Calculated properties

## tetragonal FeAl3 in P4_2/mnm
r2SCAN + spin-orbit coupling results
valence-band spin splitting Δv: 0.00 meV
coefficient α of the SOC-induced valence-band spin splitting: 0.00 eV Å
conduction-band spin splitting: 0.00 meV
coefficient α of the linear-in-k spin splitting in the conduction band: 0.00 eV Å

## triclinic C12H26Br2CaN6O8 in P-1
r2SCAN + spin-orbit coupling results
valence-band spin splitting Δv: 0.00 meV
coefficient α of the SOC-induced valence-band spin splitting: 0.00 eV Å
conduction-band spin splitting: 0.00 meV
coefficient α of the linear-in-k spin splitting in the conduction band: 0.00 eV Å